First-principles data

bare TiN(100), reaction Mo(cht)(CO)3 → C10H7MoO3* + H* (by C-H scission, on the surface's metal atoms; Mo(cht)(CO)3 = tricarbonyl(cycloheptatriene)molybdenum) at a full inhibitor layer of 3-hexyne (bound by hexyne → C6H9* + ½ H2; 2.8 per nm²), 1.78 nm² cell
functional: rev-vdW-DF2//r2SCAN+rVV10
remark: not checked against measurements; a product has no bond to the surface, and might desorb
reaction energy from the separated reactants to the adsorbed products: 0.70 eV

amorphous HfO₂ with 6.7 OH per 100 Å² of surface, reaction [C6H6N]* + HfCp(OMe)3 → OMe* + [C6H6N]Hf(C5H5)(OMe)2 (HfCp(OMe)3 = (cyclopentadienyl)trimethoxohafnium) at a full inhibitor layer of aniline (bound by aniline + OH* → C6H6N* + H2O; 4.2 per nm²), 1.19 nm² surface unit cell
functional: r2SCAN+rVV10
remark: one patch of a glass that a learned potential made
shorter active Hf-N distance in the transition state: 2.16 angstrom
larger reactive Hf-N separation at the transition state: 3.06 angstrom
shorter active O-Hf distance in the transition state: 2.11 angstrom
larger reactive O-Hf separation at the transition state: 2.53 angstrom

amorphous SiO₂ with 4.1 OH per 100 Å² of surface, reaction O-H* + Ta(NtBu)(NMe2)3 → O-Ta(NHtBu)(NMe2)3* (Ta(NtBu)(NMe2)3 = (tert-butylimido)tris(dimethylamido)tantalum) at a full inhibitor layer of (dimethylamino)trimethylsilane (bound by SiMe3(NMe2) + H* → SiC3H9* + C2H7N; 2.8 per nm²), surface cell area 1.45 nm², p = 10 Pa
functional: transition-state theory on r2SCAN+rVV10
remark: not checked against measurements; one patch of a glass that a learned potential made; the product can fall back, so it assumes a further step that takes 1 s; the slab has a lower form; with estimated vibrations
log10 of the net rate per site in s⁻¹ at 150 °C, for this reaction in the absence of competing ones: -31.0
log10 of the net rate per site in s⁻¹ at 250 °C, for this reaction in the absence of competing ones: -28.4
log10 of the net rate per site in s⁻¹ at 350 °C, for this reaction in the absence of competing ones: -26.6

bare W(110) surface, WF6 adsorbed on a full inhibitor layer of acetylacetone (enol) (bound by Hacac → C5H7O2* + ½ H2; 2.7 per nm²), surface cell area 1.48 nm², p = 10 Pa
functional: transition-state theory on optB88-vdW//r2SCAN+rVV10
remark: not checked against measurements; the adsorbed precursor is ionized, so this holds only at about one per cell; with estimated vibrations
log10 of the equilibrium fractional coverage of the molecular (non-dissociated) precursor state at 400 °C, ignoring its reactions: -6.3